Formula	Space group	System	Functional	Remark	Result
gas-phase dissociative electron attachment e⁻ + HiPr-amd → CH3CHNHC(CH3)NCH(CH3)2 + CH3⁻	-	parent molecule: N,N'-diisopropylacetamidine	PBE0-D3(BJ)//ωB97X-D3(BJ)	not checked against measurements	0 K thermochemical threshold energy 3.39 eV
surface step CHCHO* + O* → CHCO* + OH* on the (110) face of tungsten	-	-	r²SCAN+rVV10//rev-vdW-DF2	the same calculation in rev-vdW-DF2 missed its lab check	energy barrier measured from the isolated adsorbed reactants 2.23 eV
a-InGaZnO$_{4}$ obtained at a quenching rate of 3 K ps⁻¹	-	O atom (bonded to 1 In and 3 Ga; 2.39 Å from the defect) at an O vacancy (charge +2; the missing O was bonded to 2 In and 2 Ga; nearest metals Ga at 2.0 Å, Ga at 2.3 Å, In at 2.5 Å, In at 2.5 Å and Ga at 3.0 Å)	r2SCAN	not checked against measurements; a learned potential made the glass; without the cell's charged background, about 0.2 eV higher per unit of positive charge; with the core hole its sign may differ	initial-state O 1s core-level binding energy shift relative to the O average in the defect-free film 0.46 eV; ΔE$_{B}$(O 1s, initial state) with respect to the same site in the defect-free cell 0.14 eV
polar orthorhombic (Pca21) Hf0.5Zr0.5O2 with Ni on 9.38% of the cation sites and compensating vacancies on 4.69% of the O sites	-	stress-free, one quasi-random Zr15Hf14Ni3O61 cell, lowest unconstrained path found for polarization reversal in 32 formula units	PBEsol	not checked against measurements	polarization switching barrier 45.6 meV per formula unit
clean silicon (001) 2×1 surface with one tin atom just beneath the site	-	reaction Si2H6(g) → Si2H5* + H* (dissociative adsorption) at the two atoms of one dimer (bare Si and bare Si), slab model with a 2.36 nm² lateral cell	rev-vdW-DF2//r²SCAN+rVV10	r2SCAN+rVV10 missed its lab check on barriers	activation barrier from the adsorbed state 0.27 eV; ΔE$_{TS}$ with reactants at infinite separation as reference -0.29 eV; activation energy of the reverse reaction 1.92 eV; overall energy barrier (largest rise from any state to a later one) 0.27 eV
amorphous phase of In-Ga-Zn-O with 1:2:1 cation stoichiometry	-	Ga atom (bonded to 4 O; 3.08 Å from the defect) at interstitial H (charge -1; as a hydroxyl; nearest metals Zn at 2.3 Å, Ga at 2.4 Å, Zn at 2.9 Å, In at 2.9 Å and Ga at 3.0 Å)	r2SCAN	not checked against measurements; a learned potential made the glass; metals trap two of the electrons, and in HSE06 such forms are almost never as stable as charge +1; includes a lasting rearrangement of the glass; without the cell's charged background, about 0.2 eV higher per unit of positive charge; with the core hole its sign may differ	initial-state Ga 1s core-level binding energy shift relative to the Ga average in the defect-free film -0.22 eV; ΔE$_{B}$(Ga 1s, initial state) with respect to the same site in the defect-free cell 0.03 eV
non-crystalline Zr$_{2}$Al$_{2}$O$_{7}$	-	reaction Zr-O + H2O → Zr-OH + H-O of one molecule with one Zr-O bond, transition state at one 2.18 Å bond chosen for its low TS energy, attacked Zr coordinated by 6 O, leaving O by 3 Zr at 104° and 133° to that bond	r²SCAN+rVV10	a learned potential made the glass; other bonds change too; the attacked bond doesn't fully break; a higher saddle may lie on the way	partial charge of the attacked zirconium from Bader analysis 2.66 e; Bader charge on the leaving O atom -1.35 e; AIM charge on the oxygen atom from the reactant molecule -1.42 e; net Bader charge on the transferring H 0.63 e
hydrogen-terminated 4H-SiC(000$\bar{1}$) surface	-	reaction Al(CH3)3(g) + H* → Al(CH3)2* + CH4(g) (exchange with a surface group; the two bonds swap partners) at a surface C atom, simulation box cross-sectional area: 0.98 nm2	transition-state theory on HSE06-D3(BJ)//r²SCAN+rVV10 with a CCSD(T) cluster correction	not checked against measurements	log10(r/s⁻¹) per free site from the gas at 1 Torr and 1100 °C -4.2; log10(r/s⁻¹) per free site from the gas at 1 Torr and 1350 °C -3.5; log10(r/s⁻¹) per free site from the gas at 1 Torr and 1600 °C -3.0; log10(k$_{f}$/s⁻¹) at 1100 °C starting from the adsorbed pre-reaction complex 5.3; log10(k$_{f}$/s⁻¹) at 1350 °C starting from the adsorbed pre-reaction complex 6.1; log10(k$_{f}$/s⁻¹) at 1600 °C starting from the adsorbed pre-reaction complex 6.7
Si–N bond cleavage in Si(NH$_{2}$)F$_{2}$-NH$_{2}$ (silicon nitride cluster model) via acid hydrolysis with aqueous H$_{3}$O⁺	-	3 additional explicit water molecules, 1 M etchant, associative mechanism, second alternative to the lowest pathway found	ωB97M-V/C-PCM//B3LYP-D4	this method missed its lab check; ωB97M-V's Si-N barriers are far below those from measured etch rates	largest free energy barrier at 25 °C measured from the reactants or any preceding minimum 65.4 kJ mol⁻¹
L12 YTl$_{3}$	-	crystal structure from r2SCAN	HSE06 + Boltzmann transport with a constant mean free path	the same calculation in r2SCAN missed its lab check; the mean Hall coefficient's sign depends on the scattering that is assumed	weak-field ordinary Hall coefficient at 295 K 0.475 ×10⁻¹⁰ m³/C
non-crystalline HfO$_{2}$ with 6.7 surface OH groups per square nanometer	-	reaction HfI4 → HfI4* (between the inhibitors) at a full inhibitor layer of (dimethylamino)trimethylsilane (bound by SiMe3(NMe2) + H* → SiC3H9* + C2H7N; 2.5 per nm²), less one molecule per cell,, 1.19 nm² of surface per supercell	rev-vdW-DF2//r²SCAN+rVV10	not checked against measurements; a higher saddle may lie on the way; a lower path may exist; one patch of a glass that a learned potential made; the top may be a constrained point on the way into the layer	ΔE‡ relative to the separated reactants -0.37 eV; E$_{a}$ from the adsorbed state 0.58 eV
bare NiAl (110) substrate	-	Cl atom (bonded to Al, and to Al of the surface; one of 2 alike) of intact adsorbed AlMeCl2, coverage 1.08 × 10¹⁴ cm⁻²	r²SCAN+rVV10	-	length of the Cl–Al bond 2.29 Å; r(Cl_ads–Al_surf) 2.42 Å; height along the surface normal, measured from the adsorbate-free slab's topmost heavy atom 2.6 Å
AlN(0001) surface with hydrogen adatoms	-	reaction GaCl(g) → GaCl* (adsorption of a growth species), H-covered to 0.75 monolayer, 1.00 nm² periodic surface cell	RPBE//r²SCAN+rVV10	not checked against measurements; includes a rearrangement of the surface; other bonds change too	adsorption energy (negative values indicate binding) -1.69 eV
aqueous cleavage of the Si-H bond of Si(SiH3)(NH2)(OH)-H (a cluster model of silicon with nitrogen) by F⁻	-	3 additional explicit water molecules, 1 M etchant, associative mechanism	ωB97M-V/C-PCM//B3LYP-D4	this method missed its lab check	relative free energy ΔG of the adduct INT3 at 25 °C with the separated reactants as reference 14.0 kJ mol⁻¹; fourth transition-state free energy with respect to infinitely separated reactants (silicon–hydrogen bond cleavage, 25 °C) 63.8 kJ mol⁻¹; Gibbs energy of the fourth intermediate relative to the separated reactants (with the bond broken and a new group on the center, 25 °C) 25.4 kJ/mol; G$_{rel}$ (TS5, H transfer, 25 °C, zero at separated reactants) 28.5 kJ mol⁻¹; relative free energy of the product complex (PC) at 25 °C, with the sum of the isolated reactants set to zero -62.2 kJ mol⁻¹
the transition state of the gas-phase abstraction AlH(CH3)2 + CH3 → AlH(CH2)(CH3) + CH4	-	doublet path	ωB97X-D3(BJ)	-	bond-breaking C···H distance 1.30 Å; C-H Mayer bond order (breaking bond) 0.56; r(C–H) for the bond being formed 1.42 Å; MBO(C···H) for the bond being formed 0.47
cleavage of the CF$_{2}$ICF$_{2}$–F bond in gas-phase C$_{2}$F$_{5}$I	-	parent molecule: pentafluoroiodoethane	CCSD(T)//ωB97X-D3(BJ)	not checked against measurements	energy required to break the bond at T = 0 K 5.25 eV
benzaldehyde adsorbed on bare α-MoO3(010)	-	coverage 0.77 per nm², intact	RPBE-D3//r²SCAN+rVV10	-	E$_{ad}$ (negative values indicate attraction to the surface) -0.37 eV
SnF$_{4}$ (bulk)	I4/mmm	etch reaction SnF4(s) + PMe3(g) → SnF4(PMe3)(g)	RPBE//r²SCAN+rVV10	only r2SCAN+rVV10 has a lab check's verdict	overall reaction energy per removed atom -0.78 eV
In-Zn-O in the amorphous phase (In:Zn at. ratio 1:2)	-	In atom (neighbours O at 2.12, 2.13, 2.13, 2.15 and 2.16 Å; nearest metal Zn at 2.93 Å; 2.58 Å from the defect) at an O vacancy (charge +1; the missing O was bonded to 2 In and 2 Zn; nearest metals Zn at 2.1 Å, Zn at 2.2 Å, In at 2.3 Å, In at 2.6 Å and Zn at 3.3 Å)	HSE06 on r²SCAN geometries	not checked against measurements; a learned potential made the glass; it may ionize in a larger cell; this method's Ga and In couplings were 30 to 70% too small in two measured radicals; the isotropic part lacks core polarization; this form is never the stable one in HSE06	isotropic ¹¹⁵In HFCC 60.0 MHz; ¹¹⁵In A-tensor principal value (smallest by absolute value) 58.1 MHz; A$_{mid}$(¹¹⁵In) (hyperfine principal value of intermediate magnitude) 58.6 MHz; ¹¹⁵In hyperfine coupling tensor principal component (largest in magnitude) 63.4 MHz
Al(CH$_{3}$)$_{2}$ClF* → Al(CH$_{3}$)ClF* + CH$_{3}$* on Al-terminated γ-TiAl(110)	-	-	rev-vdW-DF2	this method puts whole depositions too far uphill	reaction energy for separately adsorbed reactants and products 0.00 eV
Ga-Zn-O in the amorphous phase (Ga:Zn at. ratio 1:1)	-	O atom (bonded to 3 Zn; 3.37 Å from the defect) at an O vacancy (charge +2; the missing O was bonded to 1 Ga and 3 Zn; nearest metals Zn at 2.0 Å, Zn at 2.3 Å, Zn at 2.5 Å, Ga at 3.2 Å and Ga at 3.2 Å)	LAK on r²SCAN geometries	such values missed their lab check; a learned potential made the glass; includes a lasting rearrangement of the glass	¹⁷O C_Q 3.61 MHz
Ge1 Si1	#216	germanium recoil atom, E$_{PKA}$ = 17.2 eV, one run, T = 0 K, 144 atoms, CN = 4 (Si), initial velocity along [0.32 -0.48 1], 26° off the PKA→bonded neighbor vector, impact parameter b = 1.1 Å to Si 2.2 Å ahead	r²SCAN molecular dynamics	-	time of maximum E$_{pot}$ 136.7 fs; distance of the primary knock-on atom (PKA) from its initial position when the potential energy is highest 3.51 Å; Ge–Ge distance of closest approach in the simulation cell 2.03 Å; d$_{min}$(Ge–Si) reached in the cell 1.82 Å; Si–Si distance of closest approach in the simulation cell 2.28 Å
Ta(NH$_{2}$)Br$_{3}$_ad on N-term. ε-TaN(10$\bar{1}$1)	-	-	rev-vdW-DF2	some starts fell apart, so it may be short-lived	q$_{Bader}$(ads) -0.75 e; adsorption-induced work function shift Δφ for a surface area of 1.12 nm² per adsorbate -0.08 eV; largest harmonic frequency of the adsorbed species 3426 1/cm
zinc-blende boron phosphide	#216	substitutional tantalum on the boron site (Ta$_{\mathrm{B}}$), defect charge +2, Ta in a relaxed off-site position, scattering by free carriers excluded	r²SCAN + T-matrix and Boltzmann transport	this method missed its lab check on dopants that give free carriers	defect concentration giving Δκ$_{L}$/κ$_{L}$,0 = −10% at 300 K 6.6e+17 cm⁻³; defect concentration giving Δκ$_{L}$/κ$_{L}$,0 = −50% at 300 K 1.5e+19 cm⁻³
gas-phase dissociative ionization e⁻ + BMe2(iPr) → BMe2 + iPr⁺ + 2 e⁻	-	-	r²SCAN-D4//ωB97X-D3(BJ)	not checked against measurements	0 K thermochemical threshold energy 11.10 eV
gaseous RhCl4⁺	-	singlet, cation of: rhodium tetrachloride	PBE0-D3(BJ)//ωB97X-D3(BJ)	-	triplet energy relative to the singlet (without ZPE) 0.39 eV
Ga-Zn-O in the amorphous phase (Ga:Zn at. ratio 1:2)	-	Zn atom (bonded to 4 O; 2.91 Å from the defect) at an O vacancy holding one H (charge +1; as H on metal; the missing O was bonded to 2 Ga and 2 Zn; nearest metals Ga at 1.7 Å, Zn at 2.5 Å, Zn at 2.7 Å, Zn at 3.4 Å and Ga at 3.6 Å)	LAK on r²SCAN geometries	such values missed their lab check; a learned potential made the glass; includes a lasting rearrangement of the glass	C_Q(⁶⁷Zn) 35.2 MHz
dissociative electron attachment to gas-phase TaCl$_{3}$I yielding TaCl$_{3}$⁻ + I	-	-	B2GP-PLYP-D3(BJ)//ωB97X-D3(BJ)	not checked against measurements; a ground state's spin is unsure	0 K thermochemical threshold energy 1.85 eV
near-interface V_O in a Hf$_{0.5}$Zr$_{0.5}$O$_{2}$/SiO$_{2}$/Si(001) heterostructure	-	4.7 Å into the amorphous Hf0.5Zr0.5O2 from interface 3, the second interface of SiO2 with Hf0.5Zr0.5O2, at a site bonded to 2 Hf + 1 Zr	r2SCAN	one site in one model; the glass itself may hold the carrier; includes a wider rearrangement of the stack; not converged with the cell's size; a lower structure may be missing; the same calculation in HSE06 missed its lab check	defect level (+2/0) above E$_{V}$ of silicon 0.72 eV
the gas-phase dissociative ionization e⁻ + GeH2(NCMe) → GeH2 + MeCN⁺ + 2 e⁻	-	NCMe: acetonitrile	ωB97M-V//ωB97X-D3(BJ)	not checked against measurements	0 K thermochemical threshold energy 12.50 eV
alpha-quartz silicon dioxide	#154	complex of substitutional fluorine on the oxygen site and substitutional germanium on the silicon site (F$_{\mathrm{O}}$–Ge$_{\mathrm{Si}}$), charge 0, spin 1/2, about C1 symmetry, nucleus: F with 1 Si at 1.58 Å, part of the defect, 2.93 Å from the atom with the most spin	HSE06	in a test radical the isotropic part was over 25% off the all-electron value	smallest-magnitude ¹⁹F HFC tensor principal component 3.92 MHz; ¹⁹F principal hyperfine coupling constant (intermediate in magnitude) 4.03 MHz; largest-magnitude ¹⁹F HFC tensor principal component 8.29 MHz; core-polarization contribution to the isotropic ¹⁹F hyperfine constant 0.06 MHz
(OH + H)/Ge(100)-(2×1) with one pair on every dimer and all pairs oriented alike along the row	-	band of the antisymmetric C-H stretch of CH3 bonded to N (the 3rd highest in wavenumber of 3 such; 4 modes per cell) at the reacting site after the step O-H* + Hf(NEtMe)4 → O-Hf(NEtMe)3* + HNEtMe, computational cell 1.3 nm² in area	rev-vdW-DF2	not checked against measurements; the product may have lower forms	infrared band strength per cell for out-of-plane polarisation 22 km/mol